[PET-OMAD-S (machine-learned potential)] HfWC (space group P31m): bulk modulus B0 = 243 GPa
[PET-OMAD-S (machine-learned potential)] La4S2TeSeH4 (space group C2/m): bulk modulus B0 = 67 GPa
[PBEsol] WSiC2 (space group P6_3mc): bulk modulus B0 = 235 GPa
[PBEsol] Hg7S4Se3 (space group R3m): bulk modulus B0 = 56 GPa
[PBEsol] Ti4GaSi (space group I422): bulk modulus B0 = 136 GPa
[PET-OMAD-S (machine-learned potential)] Zr2ZnAl (space group Cmmm): bulk modulus B0 = 102 GPa
[HSE06] MoPd3 (space group I4/mmm): bulk modulus B0 = 235 GPa
[EAM (force field)] CoPd7 (space group I4/mmm): bulk modulus B0 = 200 GPa